Simulation summary

Cr3GaS6 in #156 was studied in DFT-r2SCAN, where its E_form equals -0.99 eV per atom. Within DFT-r2SCAN, Na2Ag2CdCl6 in C2/m is found to have an E_form of -1.36 eV per atom. MnZr3Si2 in #62 was studied in DFT-r2SCAN, where its E_form equals -0.67 eV per atom. Within r2SCAN+U, CsK2Mn3(P2O7)2Cl in P2/c is found to have an E_form of -2.49 eV per atom. Within DFT-r2SCAN, Zn5Sc3 in #139 is found to have an E_form of -0.36 eV per atom. Ga8Fe2Sm in #55 was studied in DFT-r2SCAN, where its E_form equals -0.28 eV per atom. NpU3Rb4O12 in #229 was studied in r2SCAN+U, where its E_form equals -3.09 eV per atom. CH7NO in #61 was studied in r2SCAN+rVV10, where its E_form equals -0.46 eV per atom. NiZr3C in #63 was studied in DFT-r2SCAN, where its E_form equals -0.60 eV per atom. Fe3VZr2 in #166 was studied in DFT-r2SCAN, where its E_form equals -0.15 eV per atom. In3NiMgLa in #51 was studied in DFT-r2SCAN, where its E_form equals -0.47 eV per atom. Bi2PtBa in #65 was studied in r2SCAN+rVV10, where its E_form equals -0.75 eV per atom. NiBr2F8 in P-1 was studied in r2SCAN+rVV10, where its E_form equals -1.23 eV per atom. Within r2SCAN+rVV10, K2SBr2Cl4 in #87 is found to have an E_form of -1.13 eV per atom. Within r2SCAN+rVV10, Tl2SI6 in #225 is found to have an E_form of -0.21 eV per atom. Within DFT-r2SCAN, RuLaBa2O6 in #148 is found to have an E_form of -2.65 eV per atom.